Calculated properties

monoclinic indium digermanate(1 1 0) surface, 5.3 Å thin film by PBE → average nearest-neighbour interatomic distance 1.844 angstrom, slab thickness between the outermost nuclei 4.481 angstrom, minimum interatomic distance 1.767 angstrom
TaW(0 1 0) surface (Cmmm), 13.9 Å thin film by PBE → average nearest-neighbour interatomic distance 2.760 angstrom, slab thickness between the outermost nuclei 11.58 angstrom, minimum interatomic distance 2.699 angstrom
neodymium hexaboride(1 1 0) surface (Pm-3m), 5.8 Å thin film by PBEsol → average nearest-neighbour interatomic distance 1.853 angstrom, slab thickness between the outermost nuclei 4.639 angstrom, minimum interatomic distance 1.632 angstrom
CdAl2, (100) film, about 7 Å thick ({110} on the underlying cubic axes), with Zn for the outermost Cd by PBEsol → average nearest-neighbour interatomic distance 2.729 angstrom, thickness excluding van der Waals radii 5.390 angstrom, nearest-neighbour separation between a substitutional atom and the host film 2.683 angstrom
Ga₂Li₃(0001) surface (R-3m), 9.2 Å thin film by PBEsol (remark: doubtful) → average nearest-neighbour interatomic distance 2.569 angstrom, minimum interatomic distance 2.469 angstrom
CaHfPt₂(0 1 0) surface (Amm2), 8.5 Å thin film by LDA → average nearest-neighbour interatomic distance 2.690 angstrom, slab thickness between the outermost nuclei 7.126 angstrom, minimum interatomic distance 2.607 angstrom
ordered PtGe₀.₅Si₀.₅(1 0 0) surface (Pmn2₁), 5.4 Å thin film by r2SCAN → average nearest-neighbour interatomic distance 2.408 angstrom, slab thickness between the outermost nuclei 3.794 angstrom, minimum interatomic distance 2.368 angstrom
nickel, thin film exposing the (0001) face, around 8 angstroms thick, outermost nickel swapped out for copper by LDA → average nearest-neighbour interatomic distance 2.419 angstrom, thickness excluding van der Waals radii 6.029 angstrom, nearest-neighbour separation between a substitutional atom and the host film 2.461 angstrom